Calculated properties

SrPdAuSn2 [P4/nmm] / DFT (r2SCAN) / ε′(633 nm) -11 / imaginary part of the relative permittivity at 633 nm 15
Cs3HoSc2Te6 [C2/m] / hybrid DFT (HSE06) (remark: 4f levels left out) / calculated minimum direct energy gap 2.29 eV / calculated energy gap including spin-orbit interaction 1.36 eV / calculated direct band gap with SOC 2.00 eV
Ba1 H6 Mg2 [No. 123] / DFT (r2SCAN) / calculated minimum direct energy gap 3.39 eV
F5 Fe3 O1 [No. 6] / r2SCAN+U shifted to the HSE06 gap / calculated optical absorption onset relative to Eg 1.55 eV / E_onset (direct absorption, α = 10/μm) 3.47 eV / α_direct at λ = 589 nm 0.10 per μm / ideal solar cell efficiency for a 0.5 μm thick absorber with direct absorption only 6.8 %
Ag1 In5 Sr1 [No. 123] / DFT (r2SCAN) / imaginary dielectric function ε2 (interband only) at 0.5 eV 75 / imaginary dielectric function ε2 (interband only) at 0.75 eV 57 / imaginary dielectric function ε2 (interband only) at 1 eV 47 / imaginary dielectric function ε2 (interband only) at 1.25 eV 39 / imaginary dielectric function ε2 (interband only) at 1.5 eV 31 / imaginary dielectric function ε2 (interband only) at 2 eV 17
Br1 Cl7 V3 [No. 8] / r2SCAN+U+rVV10 / principal component of the electric field gradient at the bromine site -4.82 ×10²¹ V/m² / Br quadrupolar asymmetry parameter ηQ 0.31 / size of the Br NMR quadrupolar coupling CQ 35.9 MHz / highest Br NQR frequency 18.3 MHz
(NH₄)₂CuBr₄·2H₂O [No. 136] / r2SCAN+rVV10 / calculated bandgap 1.2 eV
Al3 In1 Sr2 Zn4 [No. 115] / DFT (r2SCAN) / ΔEf -0.3 eV atom⁻¹
Hg1 I1 Li1 [No. 63] / r2SCAN+rVV10 shifted to the HSE06 gap / calculated optical absorption onset relative to Eg 1.53 eV / E_onset (direct absorption, α = 10/μm) 3.43 eV / α_direct at λ = 589 nm 0.028 per μm / ideal solar cell efficiency for a 0.5 μm thick absorber with direct absorption only 2.2 %
Al5 Co4 Ti1 [No. 123] / DFT (r2SCAN) / electron occupation of the 3d subshell per titanium atom 3.0 / occupied Ti 3d band center relative to the Fermi level -1.32 eV / electron occupation of the 3d subshell per cobalt atom 8.1 / occupied Co 3d band center relative to the Fermi level -1.92 eV / electron occupation of the 3p subshell per aluminum atom 2.3 / occupied Al 3p band center relative to the Fermi level -4.06 eV
Cu1 F1 Se1 Sn1 [No. 129] / DFT (r2SCAN) / electron occupation of the 3d subshell per copper atom 9.8 / occupied Cu 3d band centre relative to the VBM -2.29 eV / electron occupation of the 5s subshell per tin atom 1.9 / occupied Sn 5s band centre relative to the VBM -6.03 eV / electron occupation of the 5p subshell per tin atom 1.0 / occupied Sn 5p band centre relative to the VBM -5.05 eV
Ag2Zn8Al [C2/m] / DFT (r2SCAN) / mean atomic volume 15 A^3/atom
B2 Cr1 W1 [No. 109] / DFT (r2SCAN) / K0 285 GPa
C1 Rh1 Ta2 [No. 166] / DFT (r2SCAN) / product of resistivity and electron mean free path along the least favourable axis 32.9 ×10⁻¹⁶ Ω m²
Fe1 Ga6 Ru5 [No. 71], 99Ru Mössbauer spectroscopy / DFT (r2SCAN) / average isomer shift relative to Ru metal -0.61 mm/s
Ir2 La4 Mg3 [No. 10] / DFT (r2SCAN) (remark: metallic, and in good metals electrons carry most of the heat) / Pugh's ratio B/G 2.04 / longitudinal acoustic velocity 3.24 km/s / shear wave velocity 1.77 km/s / average speed of sound 1.97 km/s / Debye temperature (ΘD) 193 K / minimum lattice thermal conductivity 0.41 W/(m K)